Calculated properties

Calculations on C on As's site in Ti2RhIrAs2 [Pm] (site 1b at 0.12 0.5 0.88) with r2SCAN with HSE06 band edges (remark: further charges may be stable) yield an ε(+/-) − E_v of 0.34 eV and an E_c − ε(+/-) of 1.38 eV. With DFT (r2SCAN), we obtain for the orthorhombic SrOsO3 (001) surface [Pnma] (outermost layer 2 O, subsurface O) a surface energy per unit area of 1.25 J m⁻². Calculations on the orthorhombic Y3Rh (100) surface [Pnma] (outermost layer 2 Y, subsurface Rh) with DFT (r2SCAN) yield a vacuum work function of 2.80 eV. Calculations on interstitial H in Mg2Pt3O8 [C2/m] with r2SCAN with HSE06 band edges yield a no. of unpaired e⁻ (charge +1) of 0.00, a no. of unpaired e⁻ (charge 0) of 1 and a no. of unpaired e⁻ (charge -1) of 0.00. Calculations on monoclinic UTiSe4 [P2/m] with r2SCAN+rVV10 yield a computed band gap energy E_g of the free-standing monolayer of 0.00 eV and a computed monolayer band gap in one spin channel of 1.28 eV. Calculations on a Tb atom occupying a Sr lattice site in hexagonal Sr3SbBO3 [P63/mmc] (on the 2b lattice site at 0, 0, 0.25) with r2SCAN with HSE06 band edges (remark: further charges may be stable) yield a zero-phonon transition energy for hole capture by the q = 0 defect of 2.40 eV, a reorganization energy for hole capture by the q = 0 defect of 0.39 eV, a mean phonon energy ħω for hole capture at q = 0 of 49 meV, a lower bound to the Huang-Rhys S factor for hole capture at a centre in charge state 0 of 8.0, a classical barrier ΔE_b for non-radiative hole capture in the 0 charge state of 2.58 eV and a peak emission energy E_em for hole capture at charge 0 (if radiative) of 2.01 eV. With r2SCAN with HSE06 band edges, we obtain for a missing Ta atom in orthorhombic calcium bismuth tantalate [Cmc21] an ε(0/-) − E_v of 1.32 eV, an E_c − ε(0/-) of 2.93 eV, an ε(-/2-) − E_v of 1.61 eV and an E_c − ε(-/2-) of 2.64 eV. With hybrid DFT (HSE06), we obtain for the monoclinic Ba3Y2Cu2PtO10 (001) surface [C2/m] (outermost layer a half layer of O, subsurface Cu, from the bulk band edges) a CBM depth below vacuum of 2.61 eV. With DFT (r2SCAN), we obtain for monoclinic CaCr(PO4)2 [C2/m] a ΔE_f of -2.59 eV atom⁻¹. Calculations on a Mn atom occupying an Ag lattice site in rhombohedral K3Ag3As2 [R-3m] with r2SCAN+rVV10 with HSE06 band edges yield a zero-phonon transition energy for hole capture by the q = 0 defect of 0.89 eV, a reorganization energy for hole capture by the q = 0 defect of 0.13 eV, a peak emission energy E_em for hole capture at charge 0 (if radiative) of 0.75 eV and an emission bandwidth at room temperature for hole capture by a center of charge 0 of 0.20 eV. Calculations on antisite P on the Ga sublattice in cubic Ga3AlP4 [P-43m] with r2SCAN with HSE06 band edges yield an ε(2+/+) − E_v of 1.06 eV, an E_c − ε(2+/+) of 1.23 eV, an ε(+/0) − E_v of 1.37 eV, an E_c − ε(+/0) of 0.92 eV, an ε(0/-) − E_v of 1.95 eV and an E_c − ε(0/-) of 0.34 eV. Calculations on the rhombohedral Ti2AlC (10-11) surface [R3m] (outermost layer Ti, subsurface C) with DFT (r2SCAN) yield a vacuum work function of 2.99 eV. Calculations on a random alloy of V0.25Mg0.75B2 [P6/mmm] with DFT (r2SCAN) yield a ΔH_mix of 32.6 meV per atom, an interaction parameter Ω of 0.522 eV per shared site, a density ρ of 3.24 g cm⁻³ and a departure of the cell volume from Vegard's law (positive if larger) of -1.0 %. With r2SCAN with HSE06 band edges, we obtain for a Dy atom occupying a Na lattice site in monoclinic NaPbB5O9 [P21/c] (remark: further charges may be stable) a number of unpaired electrons outside 4f shells in charge state +2 of 0.00, a number of unpaired electrons outside 4f shells in charge state +1 of 1 and a number of unpaired electrons outside 4f shells in charge state 0 of 0.00. With r2SCAN with HSE06 band edges, we obtain for Zn vacancy in defect chalcopyrite ZnGa2S4 [I-4] (in the growth that favours it most) (remark: further charges may be stable) a defect formation energy with E_F halfway between the VBM and CBM of 0.95 eV. Calculations on the cubic germanium telluride (311) surface (outermost layer a half layer of Te, subsurface Ge) with r2SCAN+rVV10 yield a change in distance of the outermost Te atoms from the slab midplane on relaxation of 0.00 Å. With DFT (r2SCAN), we obtain for a neutral missing O atom in monoclinic barium pentatitanate [P21/c] (Wyckoff position 4e at (0.51, 0.57, 0.11), O-rich limit) an unrelaxed defect formation energy of 5.81 eV. Calculations on a Li atom occupying a Mg lattice site in cubic MgCd3S4 [P-43m] with r2SCAN+rVV10 with HSE06 band edges yield an ε(+/0) − E_v of 0.33 eV, an E_c − ε(+/0) of 2.36 eV, an ε(0/-) − E_v of 0.50 eV and an E_c − ε(0/-) of 2.20 eV. Calculations on a complex of a Ti atom occupying a Hf lattice site and a missing Hf atom in monoclinic hafnium oxide with hybrid DFT (HSE06) (remark: the host may rearrange around Ti_Hf–v_Hf(0); Ti_Hf–v_Hf can rearrange into a lower defect; v_Hf(+1) can rearrange into a lower defect; the host may rearrange around v_Hf(+1); a lower state of v_Hf(+1) may be missing) yield an E_b (> 0 is attractive) for Fermi level at the host's own trapped hole's level of -0.41 eV. Calculations on the (10-10) surface of Pr4NS3Cl3 [P63mc] (ending in S over 2 Cl) with DFT (r2SCAN) (remark: 4f levels left out) yield an energy separation of unfilled surface states below the conduction-band bottom of 0.13 eV and a scalar surface stress ½ Tr f (positive if tensile) of 0.4 N/m. With DFT (r2SCAN), we obtain for the (101) surface of RbLaF4 [Pnma] (ending in Rb over F and F) a change in distance of the outermost Rb atoms from the slab midplane on relaxation of -0.13 Å. Calculations on a native As interstitial in alpha-quartz-type gallium arsenate [P3121] with DD-RSH-CAM (remark: further charges may be stable) yield an ε(3+/2+) − E_v of 4.90 eV, an E_c − ε(3+/2+) of 3.05 eV, an ε(2+/+) − E_v of 5.13 eV, an E_c − ε(2+/+) of 2.82 eV, an ε(+/0) − E_v of 7.79 eV and an E_c − ε(+/0) of 0.16 eV. Calculations on the orthorhombic ZnPt3O6 (021) surface [Cmmm] (outermost layer 2 O, subsurface O, from the bulk band edges) with DFT (r2SCAN) yield a valence band maximum below the vacuum level of 5.65 eV. With r2SCAN+rVV10, we obtain for ZrOTe [P4/nmm] an area-normalized exfoliation energy of 22.6 meV/Å^2, an E_exfoliation of 50 meV per atom and a single-layer ionisation potential of 5.50 eV.